Computed values

According to HSE06, a (110)-oriented slab of Zr<sub>3</sub>AlN (thickness of about 10 Å, with substitution of the outermost Al by Ga) has a mean density of states in a window of roughly ±0.2 eV centred on E<sub>F</sub> of 0.553 states/eV per atom.

At the r2SCAN+SOC level, the (110) surface of RhBi<sub>4</sub> in P4/nbm (thickness t = 6.6 Å) shows a mean density of states in a window of roughly ±0.2 eV centred on E<sub>F</sub> of 0.522 states/eV per atom.

At the HSE06 level, Pt<sub>3</sub>Sn<sub>4</sub> in C2/m shows a mean density of states in a window of roughly ±0.2 eV centred on E<sub>F</sub> of 0.252 states/eV per atom.

According to HISS, MnFe4 in Fmmm has a mean density of states in a window of roughly ±0.2 eV centred on E<sub>F</sub> of 0.324 states/eV per atom, a spin polarization around the Fermi energy of -49.48 % and a maximum local spin moment of 3.687 μB.

At the HSEsol level, a free-standing 2D crystal of PtSnNb<sub>2</sub>S<sub>8</sub> in Pm (1L) shows a mean density of states in a window of roughly ±0.2 eV centred on E<sub>F</sub> of 0.256 states/eV per atom.

According to HSE06, a (0001)-oriented slab of TiGe<sub>2</sub> (thickness of about 11 Å, with substitution of the outermost Ti by Hf) has a mean density of states in a window of roughly ±0.2 eV centred on E<sub>F</sub> of 0.354 states/eV per atom.

According to HSE06, a (001)-oriented slab of CaPd<sub>2</sub>Sn (ca. 11 Å thick, in the ordered crystal's own setting, outermost Ca sites occupied by Cd) has a mean density of states in a window of roughly ±0.2 eV centred on E<sub>F</sub> of 0.386 states/eV per atom.

According to LDA, the (110) surface of Rh2NiAl in Fm-3m (6.2 Å film) has a mean density of states in a window of roughly ±0.2 eV centred on E<sub>F</sub> of 1.413 states/eV per atom, a spin polarization around the Fermi energy of -10.88 % and a maximum local spin moment of 0.479 μB.

According to PBEsol, a (010)-oriented slab of Sc<sub>5</sub>HfZn<sub>6</sub> (film thickness ~14 Å, {110}-oriented with respect to the parent cubic axes, Lu in place of the outermost Sc) has a mean density of states in a window of roughly ±0.2 eV centred on E<sub>F</sub> of 1.021 states/eV per atom.

At the r2SCAN+SOC level, the (10-10) surface of LaPdAg<sub>2</sub>In<sub>4</sub> in R-3m (thickness t = 6.7 Å) shows a mean density of states in a window of roughly ±0.2 eV centred on E<sub>F</sub> of 0.527 states/eV per atom.

According to BLYP, the (0001) surface of PtCu3 in P63/mmc (8.4 Å film) has a mean density of states in a window of roughly ±0.2 eV centred on E<sub>F</sub> of 0.346 states/eV per atom.

According to HISS, the (10-11) surface of Be<sub>2</sub>Zr in P6/mmm (thickness t = 9.2 Å) has a mean density of states in a window of roughly ±0.2 eV centred on E<sub>F</sub> of 0.443 states/eV per atom.

At the r2SCAN+SOC level, the (101) surface of Zr<sub>4</sub>GaSi in P4/mcc (thickness t = 4.1 Å) shows a mean density of states in a window of roughly ±0.2 eV centred on E<sub>F</sub> of 1.330 states/eV per atom.

According to r2SCAN, the (001) surface of NbGa in I4<sub>1</sub>/amd (thickness t = 14.8 Å) has a mean density of states in a window of roughly ±0.2 eV centred on E<sub>F</sub> of 0.621 states/eV per atom.

According to PBEsol, the (110) surface of MnFeGa in I4mm (thickness t = 5.5 Å) (remark: doubtful) has a mean density of states in a window of roughly ±0.2 eV centred on E<sub>F</sub> of 0.925 states/eV per atom and a spin polarization around the Fermi energy of 17.89 %.

At the PBEsol level, Zr2Ni2In in Cmmm shows a mean density of states in a window of roughly ±0.2 eV centred on E<sub>F</sub> of 0.713 states/eV per atom, an arithmetic mean of the Voigt and Reuss shear moduli of 55.26 GPa, a VRH Young's modulus of 144.3 GPa, a Voigt-Reuss-Hill Poisson ratio ν<sub>VRH</sub> of 0.306, a polycrystalline longitudinal sound velocity of 4.971 km s⁻¹ and a shear sound speed (polycrystalline) of 2.628 km s⁻¹.

According to rev-vdW-DF2, a free-standing 2D crystal of Nb<sub>2</sub>Te in P4/nmm (1L) has a mean density of states in a window of roughly ±0.2 eV centred on E<sub>F</sub> of 0.752 states/eV per atom.

According to r2SCAN+SOC, the (100) surface of Sr<sub>2</sub>Pd<sub>2</sub>Ag in P4/mbm (thickness t = 14.8 Å) has a mean density of states in a window of roughly ±0.2 eV centred on E<sub>F</sub> of 0.407 states/eV per atom.

According to r2SCAN, HgBiAs in R3m has a mean density of states in a window of roughly ±0.2 eV centred on E<sub>F</sub> of 0.285 states/eV per atom and an avg. Fermi velocity v<sub>F</sub> of 8.044 10⁵ m/s.

According to SOGGA, the (110) surface of HfAuAg in P4/mmm (thickness t = 9.9 Å) has a mean density of states in a window of roughly ±0.2 eV centred on E<sub>F</sub> of 0.473 states/eV per atom.

According to WC, Sc<sub>4</sub>TiSb<sub>5</sub> in I4/mmm has a mean density of states in a window of roughly ±0.2 eV centred on E<sub>F</sub> of 0.413 states/eV per atom.

At the LDA level, CoPtNi<sub>2</sub>Si<sub>5</sub> in P3m1 shows a mean density of states in a window of roughly ±0.2 eV centred on E<sub>F</sub> of 0.386 states/eV per atom.

At the optB88-vdW level, Sr3Ca5 in R-3m shows a mean density of states in a window of roughly ±0.2 eV centred on E<sub>F</sub> of 1.203 states/eV per atom.

According to PBEsol, a (110) film of SrLa4Ag5 (about 8 Å thick, with Zn for the outermost Ag) has a mean density of states in a window of roughly ±0.2 eV centred on E<sub>F</sub> of 1.235 states/eV per atom.